Calculated properties

Crystal & Space group & Functional & BSE energy of the first d-d exciton [eV] \\
\hline
inverse trirutile Cr$_{2}$TeO$_{6}$ & - & the spin-polarised Bethe-Salpeter equation (on G0W0's levels from HSE06) & 1.94 \\
Y$_{3}$VO$_{6}$ & Cmc2$_{1}$ & the spin-polarised Bethe-Salpeter equation (on G0W0's levels from HSE06) & 0.44 \\